Calculated properties

- rock salt chromium monocarbide: AM05 net magnetic moment 0.26 μB per atom
- La$_2$TaNbO$_8$ (lanthanum tantalum niobium oxide) (C2), (100)-plane biaxial strain: +0.8%: SevenNet-l3i5 (machine-learned potential) volume 14.3 Å³ per atom
- Ta-Ni-Cd compound TaNi$_6$Cd (P4/mmm), (001)-plane biaxial strain: -2%: r2SCAN density of states within about 0.2 eV of the Fermi level 0.775 states/eV per atom, energy relative to the unstrained cell 8.164 meV/atom, mean in-plane stress, positive in tension -5.281 GPa
- C$_2$H$_6$Cl$_5$TaTe (Cmc2$_1$), shear strain of +5.4% between the [010] and [001] directions: rVV10 energy relative to the unstrained cell 1.051 meV/atom, shear stress 0.358 GPa
- SrMg$_4$O$_5$ (strontium magnesium oxide) (C2/m): MACE-MPA-0 (machine-learned potential) volume 11.6 Å³ per atom
- L11 PtCo: WC net magnetic moment 1.06 μB per atom [measured: PtCo (L1_0, P4/mmm): saturation moment per atom 0.95 μB (sample only partially ordered, neutron diffraction)]
- BaSrHgP$_2$ (barium strontium mercury phosphide) (Cmc2$_1$): SevenNet-l3i5 (machine-learned potential) (remark: without LO-TO splitting) highest zone-center phonon frequency 254 cm⁻¹
- Hf$_2$FePdP$_2$ (hafnium iron palladium phosphide) (P-4m2): B1WC theoretical smallest direct gap 2.107 eV
- hexagonal Sb$_2$Te (P-3m1), shear strain of +1.5% between the [11-20] and [1-100] directions: HSE06+D3(BJ) density of states within about 0.2 eV of the Fermi level 0.073 states/eV per atom, energy relative to the unstrained cell 0.748 meV/atom, shear stress 0.536 GPa
- Bi2O2Te (I4/mmm), +1% uniaxial strain along [110]: PBEsol theoretical band gap 0.00 eV
- MnCu$_2$NiTe$_4$ (manganese copper nickel telluride) (P-42m): PET-OMat-S (machine-learned potential) formation energy -0.13 eV per atom
- ScPS$_2$Se$_2$ (P1): HSE06 mean electron effective mass 0.94 electron masses
- Ba3P2O2Te6 (P-3m1): TPSSh theoretical band gap 0.39 eV
- Hf$_4$WSe$_6$Te$_4$ (P3m1): OFR2 theoretical band gap 0.00 eV
- BaAg2SiO3Se (Cmm2), +1% biaxial strain in the (100) plane: HSE06 mean electron effective mass 0.36 electron masses
- Ta$_2$MoAs$_6$ (tantalum molybdenum arsenide) (C222): PET-OMAD-S (machine-learned potential) (remark: doubtful: it relaxed to a cell whose proportions differ from the given one's by over 8%) volume 16.2 Å³ per atom